Calculated properties

r2SCAN+rVV10 + SOC run on Zr atom adsorbed on the surface of a freestanding 1T-ZrS2 monolayer (remark: such values missed their lab check) finished: (0/-1) CTL above the VBM = 1.37 eV, (0/-1) CTL below the CBM = 0.13 eV, position of the 0/-1 defect transition level relative to E_vac = -5.39 eV, (-1/-2) CTL above the VBM = 1.70 eV, (-1/-2) CTL below the CBM = -0.21 eV, position of the -1/-2 defect transition level relative to E_vac = -5.05 eV
ωB97M-V//ωB97X-D3(BJ) run on gaseous FeOBr2, name: dibromooxoiron finished: oxygen 2p content of the orbital containing the added electron in the relaxed negative ion = 86 %, iron 3d content of the orbital containing the added electron in the relaxed negative ion = 7 %, bromine 4p content of the orbital containing the added electron in the relaxed negative ion = 6 %, rms radius of the added electron's orbital at the anion equilibrium geometry = 1.3 Å